Simulation summary

crystal  space group  functional  optical dielectric constant (real part, 633 nm)  absorptive part ε2 of the complex permittivity for 633 nm light
Zn₃Cu₂Ir₂  P-1  r2SCAN meta-GGA  -3.6  20
CaLa4Sn15  P4/mmm  r2SCAN meta-GGA  -19  22
BaMgPt2Ga  I-4m2  r2SCAN meta-GGA  -6.6  13
MgNi2Sn  Fm-3m  r2SCAN meta-GGA  2.6  9.7